We ran r2SCAN+rVV10 on Ca2SnI6 (P-31m, #162) and found that its ⟨V_Bader⟩(Ca) is 14.6 Å^3, its ⟨V_Bader⟩(Sn) is 25.0 Å^3 and its ⟨V_Bader⟩(I) is 51.2 Å^3. When BaIr2SnSb (P21/m, #11) is calculated with r2SCAN, the ⟨V_Bader⟩(Ba) is 24.3 Å^3, the ⟨V_Bader⟩(Ir) is 25.0 Å^3, the ⟨V_Bader⟩(Sn) is 20.4 Å^3 and the ⟨V_Bader⟩(Sb) is 21.8 Å^3. We ran r2SCAN on Ti4C3N (R-3m) and found that its ⟨V_Bader⟩(Ti) is 7.7 Å^3, its ⟨V_Bader⟩(C) is 12.4 Å^3 and its ⟨V_Bader⟩(N) is 11.8 Å^3. We ran r2SCAN on BaPdAuGaSn (P4/nmm, #129) and found that its ⟨V_Bader⟩(Ba) is 26.2 Å^3, its ⟨V_Bader⟩(Pd) is 23.1 Å^3, its ⟨V_Bader⟩(Au) is 28.5 Å^3, its ⟨V_Bader⟩(Ga) is 17.7 Å^3 and its ⟨V_Bader⟩(Sn) is 24.0 Å^3. When Y6Cu2C (P21/c, #14) is calculated with r2SCAN, the ⟨V_Bader⟩(Y) is 20.4 Å^3, the ⟨V_Bader⟩(Cu) is 37.0 Å^3 and the ⟨V_Bader⟩(C) is 19.9 Å^3. We ran r2SCAN on InCrZrS3 (Cmcm, #63) and found that its ⟨V_Bader⟩(In) is 25.7 Å^3, its ⟨V_Bader⟩(Cr) is 12.7 Å^3, its ⟨V_Bader⟩(Zr) is 12.5 Å^3 and its ⟨V_Bader⟩(S) is 25.3 Å^3. We ran r2SCAN on MnPd4PtP (P4/mmm, #123) and found that its ⟨V_Bader⟩(Mn) is 10.6 Å^3, its ⟨V_Bader⟩(Pd) is 15.7 Å^3, its ⟨V_Bader⟩(Pt) is 18.9 Å^3 and its ⟨V_Bader⟩(P) is 12.2 Å^3. We ran r2SCAN+rVV10 on K2TlGaBr4 (P2/m, #10) and found that its ⟨V_Bader⟩(K) is 21.7 Å^3, its ⟨V_Bader⟩(Tl) is 32.5 Å^3, its ⟨V_Bader⟩(Ga) is 26.1 Å^3 and its ⟨V_Bader⟩(Br) is 42.9 Å^3.